| crystal | system | functional | remark | minimum energy thermochemically required for the reaction at 0 K [eV] |
|---|---|---|---|---|
| ZnBr2-loss channel giving ZnBr2⁻ in gas-phase DEA to (ZnBr2)2 | - | PBE0-D3(BJ)//ωB97X-D3(BJ) | not checked against measurements | -0.33 |
| the gas-phase dissociative ionization e⁻ + Te(tBu)2 → Te(tBu) + tBu⁺ + 2 e⁻ | - | PBE0-D3(BJ)//ωB97X-D3(BJ) | not checked against measurements | 8.56 |
| the gas-phase dissociative ionization e⁻ + CH2CHO → CHCHO + H⁺ + 2 e⁻ | parent molecule: vinoxy radical | B2GP-PLYP-D3(BJ)//ωB97X-D3(BJ) | not checked against measurements; a species has a lower, rearranged form | 18.23 |
| gas-phase dissociative ionization e⁻ + HfCl3(Me-amd) → HfCl2(Me-amd) + Cl⁺ + 2 e⁻ | Me-amd: N,N'-dimethylacetamidinato | ωB97M-V//ωB97X-D3(BJ) | not checked against measurements | 18.23 |
| gas-phase dissociative electron attachment e⁻ + Hf(MeCp)(NMe2) → Hf(MeCp) + NMe2⁻ | - | ωB97M-V//ωB97X-D3(BJ) | not checked against measurements; a ground state's spin is unsure; spin-contaminated | 3.39 |
| electron-impact ion-pair formation from gas-phase Si(SiH3)3 producing Si(SiH3)2⁻ and SiH3⁺ | - | PBE0-D3(BJ)//ωB97X-D3(BJ) | not checked against measurements | 8.87 |
| Ru(NH2)⁻ formation through loss of neutral NH2 in DEA to gaseous Ru(NH2)2 | - | r2SCAN-D4//ωB97X-D3(BJ) | not checked against measurements; a ground state's spin is unsure | 2.37 |
| electron-induced heterolytic cleavage WCl3(OH) → WCl2(OH)⁺ + Cl⁻ in the gas phase | - | CCSD(T)//ωB97X-D3(BJ) | not checked against measurements; a ground state's spin is unsure | 7.85 |
| the gas-phase dissociative electron attachment e⁻ + V(OiPr) → V + OiPr⁻ | - | r2SCAN-D4//ωB97X-D3(BJ) | not checked against measurements; a ground state's spin is unsure | 2.77 |
| gas-phase ion-pair formation e⁻ + PCl2(OiPr) → PCl2⁻ + OiPr⁺ (rearranged) + e⁻ | - | r2SCAN-D4//ωB97X-D3(BJ) | not checked against measurements | 7.83 |
| Br⁻ production by DEA to gas-phase BrCN with CN as the neutral fragment | parent molecule: cyanogen bromide | PBE0-D3(BJ)//ωB97X-D3(BJ) | not checked against measurements | 0.71 |
| reaction BH3(CO)(g) + e⁻ → BH3⁺(g) + CO(g) + 2e⁻ | - | B2GP-PLYP-D3(BJ)//ωB97X-D3(BJ) | not checked against measurements | 12.87 |
| the gas-phase ion-pair formation e⁻ + MoO2Cl2(SMe2) → MoOCl2(SMe2)⁺ + O⁻ + e⁻ | - | ωB97M-V//ωB97X-D3(BJ) | not checked against measurements | 11.08 |
| gas-phase dissociative electron attachment e⁻ + Mo(PhEt)(CO)3 → Mo(PhEt)(CO)2⁻ + CO | PhEt: ethylbenzene | r2SCAN-D4//ωB97X-D3(BJ) | not checked against measurements | 1.15 |
| gas-phase dissociative electron attachment e⁻ + Zn(allyl)2 → Zn(allyl) + allyl⁻ | - | CCSD(T)//ωB97X-D3(BJ) | not checked against measurements | 2.03 |
| gas-phase dissociative ionization e⁻ + ZnCl(OPh) → ZnCl⁺ + OPh + 2 e⁻ | - | B2GP-PLYP-D3(BJ)//ωB97X-D3(BJ) | not checked against measurements; spin-contaminated | 12.01 |
| electron-impact ion-pair formation from gas-phase NbF5(CO) producing NbF5⁻ and CO⁺ | - | B2GP-PLYP-D3(BJ)//ωB97X-D3(BJ) | not checked against measurements | 12.54 |
| PI⁻ formation by electron attachment to gas-phase POI with loss of a neutral oxygen atom | - | B2GP-PLYP-D3(BJ)//ωB97X-D3(BJ) | not checked against measurements | 4.85 |
| reaction TeO(OH)(g) + e⁻ → TeO⁺(g) + OH⁻(g) + e⁻ | - | r2SCAN-D4//ωB97X-D3(BJ) | not checked against measurements | 10.52 |
| the gas-phase dissociative electron attachment e⁻ + ZnEt(NMe2) → ZnEt + NMe2⁻ | - | PBE0-D3(BJ)//ωB97X-D3(BJ) | not checked against measurements | 2.34 |
| the gas-phase dissociative ionization e⁻ + tBuI → tBu⁺ + I + 2 e⁻ | parent molecule: tert-butyl iodide | r2SCAN-D4//ωB97X-D3(BJ) | - | 8.85 |
| dissociative electron ionisation of an isolated TaH5 molecule giving neutral TaH4, H⁺ and 2 outgoing electrons | - | ωB97M-V//ωB97X-D3(BJ) | not checked against measurements | 16.08 |
| the gas-phase dissociative electron attachment e⁻ + Mo(CO)(PMe3) → Mo(PMe3)⁻ + CO | - | B2GP-PLYP-D3(BJ)//ωB97X-D3(BJ) | not checked against measurements; spin-contaminated; an electronic state is unsure | 1.94 |
| reaction Pd(OAc)2(g) + e⁻ → Pd(OAc)⁺(g) + OAc(g) + 2e⁻ | - | ωB97M-V//ωB97X-D3(BJ) | not checked against measurements | 12.01 |